First-principles data

formula	symmetry	system	theory	principal ⁷Li hyperfine value (smallest in size) [MHz]	principal ⁷Li hyperfine value (middle in size) [MHz]	principal ⁷Li hyperfine value (largest in size) [MHz]
wurtzite GaN	P63mc	Li on Ga's site next to Mn on Ga's site, charge -2, spin 2, about Cs symmetry, nucleus: Li with 4 N at 2.02 to 2.16 Å, part of the defect, 3.07 Å from the atom with the most spin	HSE06	-0.83	-1.08	2.14